| Formula | System | Method | Remark | ΔEB(O 1s, initial state) with respect to the pristine-film O average [eV] | Initial-state oxygen 1s core-electron binding energy minus that of the same atom without the defect [eV] |
|---|---|---|---|---|---|
| amorphous InGaZnO4 of low density (5.53 g/cm³) | O atom (bonded to 2 Ga and 1 Zn; 2.85 Å from the defect) at an O vacancy holding one H (charge +1; as H on metal; the missing O was bonded to 1 In, 2 Ga and 1 Zn; nearest metals Ga at 1.7 Å, In at 2.5 Å, Ga at 2.6 Å, Zn at 2.7 Å and Ga at 3.4 Å) | r2SCAN | not checked against measurements; a learned potential made the glass; without the cell's charged background, about 0.2 eV higher per unit of positive charge; with the core hole its sign may differ | 0.32 | -0.19 |